Computed values

1. orthorhombic PuIn<sub>2</sub> intermetallic (Cmmm): optB86b-vdW (remark: not the ground state) electronic DOS in a window of about ±0.4 eV centered on the Fermi energy 2.428 states/eV per atom, maximum local spin moment 5.210 Bohr magnetons
2. tetragonal uranium nickel silicide (UNi<sub>2</sub>Si<sub>2</sub>) (P4/nmm): GGA-PBEsol (remark: not the ground state) formation energy -0.61 eV atom⁻¹
3. tetragonal Sr2LaRuO6 (P4/mmm), at the lattice parameters of Sr2ScRuO6: MVS electronic DOS in a window of about ±0.2 eV centered on the Fermi energy 0.675 states/eV per atom
4. trigonal lutetium copper arsenide (LuCu<sub>2</sub>As<sub>2</sub>) (P-3m1): PBEsol+U+SOC electronic DOS in a window of about ±0.2 eV centered on the Fermi energy 0.393 states/eV per atom